Calculated properties

* rock-salt cesium bromide [Fm$\bar{3}$m]: DFT-PBEsol bulk elastic modulus 13 GPa [experiment: CsBr (CsCl structure, Pm-3m): bulk modulus 15.9 GPa (298 K, adiabatic)]
* Ru$_2$TiLu [Fm$\bar{3}$m]: DFT-PBEsol ΔH$_f$ -0.49 eV atom⁻¹